Computed values

PBEsol run on tetragonal HfTeF2 in #123, vanadium-on-Hf substitution, 1 in 8 finished: lattice parameter a = 4.096 Å, cell length c = 5.482 Å, average nearest-neighbor distance at the 4-coordinate dopant site = 2.024 Å, volumetric strain based on volume per atom = -1.618 %